{"compound": "YbFe2O4", "space_group": "No. 12", "method": "r2SCAN+U", "colour CIELAB (L*)": 42, "colour CIELAB (a*)": 3, "colour CIELAB (b*)": -1, "colour CIELAB (C*)": 3}
{"compound": "Ca2Ir2Ga3Sn", "space_group": "Cm", "method": "r2SCAN meta-GGA", "mean Bader charge (Ca) [e]": 1.40, "mean Bader charge (Ir) [e]": -1.62, "mean Bader charge (Ga) [e]": 0.13, "mean Bader charge (Sn) [e]": 0.07}